Calculations on Pt interstitial in a-Ta39Al14N47 (relaxation started from the biggest holes in the network, averaged over sites) with RPBE on r²SCAN geometries (remark: the same calculation in r2SCAN missed its lab check; a learned potential made the glass; an estimate, as the glass settled further at some sites; other atoms move most in some hops; single hops understate the barrier to diffusion) yield a solution energy at the saddle point of the lowest-barrier hop, relative to bulk Pt of 1.95 eV.

Calculations on an O vacancy near the interface of SiO2 on Si0.75Ge0.25(110) strained to Si (0.1 Å into the Si0.75Ge0.25 from interface 1, total charge +1, reaction: Si-H-Si → Si-Si + H on a nearby anion) with r²SCAN + transition-state theory with a kT/h prefactor (remark: one path at one site in one model; the products have a lower arrangement; not checked against measurements) yield a log10(k_rev/s⁻¹) with zero-point energy correction at 125 °C of -3.6 and a log10(k_rev/s⁻¹) with zero-point energy correction at 400 °C of 3.4.

With r2SCAN meta-GGA, we obtain for the Sr_Zr-Ge_Zr associate in baddeleyite (O2Zr) (charge state -2) a Bader partial charge q on one oxygen atom lying 4.4 Å from the defect center of -1.36 e.

With r²SCAN+rVV10//rev-vdW-DF2, we obtain for the reaction CuI* + Zn* → ZnI* + Cu* on Cu(111) (remark: this method puts whole depositions too far uphill; an adsorbate has partly split) a reaction energy with each species adsorbed separately of 0.19 eV.

With rev-vdW-DF2, we obtain for the HfSi(210) surface reaction SiF2* → SiF* + F* (Si-terminated slab, cell edges b < c < a) (remark: this method missed its lab check) an activation energy from the adsorbed reactant of 0.27 eV and a transition-state energy relative to the gas-phase reactant of -1.63 eV.

Calculations on GaAs (F-43m) with Sb replacing 3.12% of the As atoms (6.9×10²⁰ cm⁻³) (neutral dopants arranged periodically, fixed undoped r2SCAN cell, without spin-orbit interaction) with LAK on r²SCAN geometries (remark: not checked against measurements) yield a position of the L conduction-band minimum relative to E_c before doping of 0.269 eV and a L-valley energy shift with respect to the CB edge due to doping of -0.003 eV.

With rev-vdW-DF2, we obtain for the band of the bend of OH bonded to Ga and In (the higher in wavenumber of 2 such; one mode per cell) at the reacting site after the step O-MoO2Cl* + H2O → O-MoO2(OH)* + HCl (earlier: MoO2Cl2 binds at O-H and loses Cl as HCl) on a-InGaZnO4 (6.9 OH/nm²) (1.2 nm² per periodic cell) (remark: not checked against measurements; one small patch, and a learned potential made the glass; the product may have lower forms) an IR intensity per cell from the dynamic dipole normal to the surface of 0.8 km/mol.

Calculations on a freestanding (0001)-oriented film of wurtzite AlN (P63mc, 7 cation layers thick) (2×2 supercell, 3 × (OH⁻ on the +P face, H⁺ on the −P face), 1 La_Al per 33 Å² cell in the middle layers) with PBEsol on r²SCAN+rVV10 geometries (remark: not checked against measurements; sensitive to the arrangement of H; its sign can depend on which middle layer the dopants took) yield a vacuum-level step change ΔΔE_vac (doped minus undoped, positive minus negative side of the polarisation) of -0.23 eV.

With TASK, we obtain for Al replacing Ga near the interface between pseudomorphic Al0.25Ga0.75N and the GaN(0001) substrate (1.0 Å deep in GaN from interface 1, the Ga-polar (0001) face of GaN in contact with Al0.25Ga0.75N, 4-fold N coordinated) (remark: one site in one model; shallow levels aren't counted) a stable charge state q for E_F anywhere in the GaN band gap of 0.00 e.

With r2SCAN meta-GGA, we obtain for Ge diffusion by exchange with a vacancy in AlRu (Pm-3m) (solute Ge substituted for Ru plus an Ru vacancy as the starting pair, whose minimum-energy configuration has Ge on the Al site, rich conditions bounded by the pure elements or by vacancies forming spontaneously, ignoring competing phases) (remark: this method missed its lab check; an upper bound; diffusion in real samples may be far faster) an activation energy for diffusion including vacancy formation in the ruthenium-rich limit of 3.44 eV and an activation energy for diffusion including vacancy formation in the aluminum-rich limit of 2.02 eV.

Calculations on antipolar orthorhombic (Pbca) HfO2 with Ti on 12.5% of the cation sites (clamped to the polar phase's (001) plane at -2% biaxial strain, in its own lowest orientation, one quasi-random Hf28Ti4O64 cell) with HSE06 on r²SCAN+rVV10 geometries (remark: not checked against measurements) yield an energy of the highest filled state with respect to the polar Pca2_1 film's, with the anions as the alignment reference of -0.17 eV and a CBO with respect to the polar Pca21 film, aligned at the anions of -0.18 eV.

With r²SCAN on r²SCAN+rVV10 geometries, we obtain for a C atom (bonded to 2 H, O and C) of intact adsorbed EtOH on fluorinated anatase TiO2(101), with 5.2 terminal F and 5.2 bridging F per nm² (coverage 0.86 per nm²) a Bader atomic charge q(C) in the electronic ground state of 0.48 e, a final-state Bader charge of C, including the core-hole charge of -0.58 e and an adsorbate Bader electron gain in the core-hole state (overstates charge transfer) of 0.14.